Simulation summary

## β-Si₃N₄ (0001) facet functionalized with NH₂ at 6.0/nm² and NH at 6.0/nm², surface N atom (bonded to H and Si, and to Si of the adsorbate; donating an H bond to N; level with the adsorbate-free surface's top heavy atom) beside the adsorbed product of the step N-Si(SiCl3)Cl2* + NH3 → N-Si(SiCl3)Cl(NH2)* + HCl (earlier: Si2Cl6 binds at N-H and loses Cl as HCl; SiCl3 = trichlorosilyl), coverage 0.67 per nm²
r²SCAN ΔSCF on r²SCAN+rVV10 geometries results
remark: its lab check passed, but had no case like this; the product may have lower forms
N 1s XPS binding energy referred to the vacuum level of the surface before adsorption and calibrated to a single measured peak: 401.56 eV
ΔEB(N 1s) relative to the substrate line: 1.14 eV
initial-state term of ΔEB(N 1s) relative to the substrate line: 0.82 eV
screening component of the substrate-referenced nitrogen 1s binding-energy shift: 0.32 eV